Calculated properties

a superlattice of alternating (111) layers of rock-salt MgO and CaO (stress-free R-3m phase, 2/2 cation-plane repeat, referred to the pseudocubic cell with a ≤ b ≤ c) was studied in PBEsol on r²SCAN+rVV10 geometries (remark: not checked against measurements), where its avg. O Born effective charge (BEC, aa component) equals -2.20 e, its bb component of the Born effective charge tensor averaged over O sites equals -2.20 e and its mean Born effective charge Z*<sub>cc</sub> of O equals -2.20 e.
an anatase TiO<sub>2</sub> supercell of 12 formula units containing 4 Sb substituted for Ti and 1 Ti vacancy (energetically preferred among sampled configurations, mechanically free, P1 structure, axes a ≤ b of the anatase parent cell) was studied in PBEsol on r²SCAN+rVV10 geometries (remark: not checked against measurements), where its avg. O Born effective charge (BEC, aa component) equals -2.49 e, its bb component of the Born effective charge tensor averaged over O sites equals -2.51 e and its mean Born effective charge Z*<sub>cc</sub> of O equals -2.29 e.
Within PBEsol on r²SCAN+rVV10 geometries, rutile TiO<sub>2</sub> with 1 In_Ti and 1 Li_i per 16-f.u. cell (lowest-energy configuration found, relaxed to zero stress, space group P1, parent rutile axes with a ≤ b) (remark: not checked against measurements; the rutile cell can't hold a distortion that may lower it) is found to have an avg. O Born effective charge (BEC, aa component) of -2.88 e, a bb component of the Born effective charge tensor averaged over O sites of -2.94 e, a mean Born effective charge Z*<sub>cc</sub> of O of -3.56 e, an avg. Li Born effective charge (BEC, aa component) of 1.08 e, a bb component of the Born effective charge tensor averaged over Li sites of 1.10 e and a mean Born effective charge Z*<sub>cc</sub> of Li of 1.05 e.
a (101) superlattice of rutile TiO2 and HfO2 (3 and 1 cation planes in turn, stress-free, space group P21/c, the ideal rutile cell's axes) was studied in PBEsol on r²SCAN+rVV10 geometries (remark: not checked against measurements; the rutile cell can't hold a distortion that may lower it), where its avg. O Born effective charge (BEC, aa component) equals -2.96 e, its bb component of the Born effective charge tensor averaged over O sites equals -3.03 e and its mean Born effective charge Z*<sub>cc</sub> of O equals -3.58 e.
Within PBEsol on r²SCAN+rVV10 geometries, TiO<sub>2</sub>:P (rutile, 4 P_Ti and 1 V_Ti in 12 formula units) (lowest-energy configuration found, relaxed to zero stress, space group C2, parent rutile axes with a ≤ b) (remark: not checked against measurements; the rutile cell is partly reconstructed) is found to have an avg. O Born effective charge (BEC, aa component) of -2.42 e, a bb component of the Born effective charge tensor averaged over O sites of -2.55 e and a mean Born effective charge Z*<sub>cc</sub> of O of -2.40 e.
Within PBEsol on r²SCAN+rVV10 geometries, (Mg, Nb) co-doped SrZrO<sub>3</sub> perovskite (1 Mg and 2 Nb on Zr sites per 8 f.u.) (lowest-energy configuration found, zero stress, space group P-1, pseudocubic axes with a ≤ b ≤ c) (remark: not checked against measurements) is found to have an avg. O Born effective charge (BEC, aa component) of -2.79 e, a bb component of the Born effective charge tensor averaged over O sites of -2.76 e and a mean Born effective charge Z*<sub>cc</sub> of O of -2.77 e.
rutile TiO<sub>2</sub> with 1 La_Ti and 1 Li_i per 16-f.u. cell (lowest-energy configuration found, relaxed to zero stress, space group P1, parent rutile axes with a ≤ b) was studied in PBEsol on r²SCAN+rVV10 geometries (remark: not checked against measurements; the rutile cell is partly reconstructed; the rutile cell can't hold a distortion that may lower it), where its avg. O Born effective charge (BEC, aa component) equals -2.82 e, its bb component of the Born effective charge tensor averaged over O sites equals -2.87 e, its mean Born effective charge Z*<sub>cc</sub> of O equals -3.52 e, its avg. Li Born effective charge (BEC, aa component) equals 1.16 e, its bb component of the Born effective charge tensor averaged over Li sites equals 1.21 e and its mean Born effective charge Z*<sub>cc</sub> of Li equals 1.03 e.